DFT results

| Crystal | Symmetry | System | Functional | Remark | Result |
|---|---|---|---|---|---|
| BaGeP2 | I-42d | - | DFT-HSE06 | - | calculated minimum direct band gap 1.475 eV |
| Al4Fe3Mn2 | P-3m1, No. 164 | (10-10) slab, 7.1 Å thick layer | DFT-PBEsol | - | work function φ 4.2 eV |
| Sc3IrGa5 | P31m | neutral Ga vacancy (12-fold site), 27-atom cell | r2SCAN+SOC | - | density of states within about 0.4 eV of the Fermi energy 0.405 states/eV per atom |
| GeTe | R-3m | sheet, 3 layers | r2SCAN+rVV10 | - | valence band maximum below the vacuum level 4.1 eV |
| Cl2PtS2 | C2/m, No. 12 | - | SevenNet-l3i5+D3(BJ) (machine-learned potential) | doubtful: it relaxed to a cell whose proportions differ from the given one's by over 8% | ΔE_f -0.5 eV/atom |
| Cl6Cs2NaTi | Fm-3m, No. 225 | (110) slab, 7.3 Å thick layer | DFT-PBEsol | - | total magnetic moment per atom 0.1 Bohr magnetons per atom |
| O6Pt2Ru | P-31m, No. 162 | - | rVV10 | - | bulk modulus B_0 83 GPa |
| Hf3S12Sn4Zr | Pm, No. 6 | - | DFT-r2SCAN | - | mean interatomic distance between zirconium and its 6 nearest neighbouring atoms 2.573 angstrom; mean interatomic distance between hafnium and its 6 nearest neighbouring atoms 2.549 angstrom |